DFT results

Compound	Symmetry	System	Method	Remark	Result
Hg2SnGeAs2P2	C2, #5	1 + 1 superlattice	DFT (LDA)	doubtful: it includes the strain energy of another functional's geometry	E_form 0.01 eV/atom
HfRh2As2	P-3m1, #164	-	DFT-PBEsol	-	DOS within ~0.4 eV of EF 0.526 states/eV per atom